First-principles data

| crystal | space group | system | theory | remark | migration barrier for diffusion along [001] (without zero-point energy) [eV] | migration barrier for diffusion along [001] (with zero-point energy from r2SCAN) [eV] |
|---|---|---|---|---|---|---|
| TaSi₂ | P6₂22, #180 | C hopping between interstitial positions | RPBE on rescaled r2SCAN geometries | not checked against measurements | 0.72 | 0.68 |
| MoP | P6̄m2, #187 | Cl hopping between interstitial positions, pathway passes through substitutional Cl on the P site, with the P atom kicked out | r2SCAN+rVV10 on rescaled r2SCAN geometries | not checked against measurements; the small cell strains the saddle, raising its energy; reaching this path from the most stable site may cost more | 2.73 | 2.70 |
| Ti5Si3 | P63/mcm | N migration by the interstitial mechanism | PBEsol on rescaled r2SCAN geometries | not checked against measurements | 3.25 | 3.24 |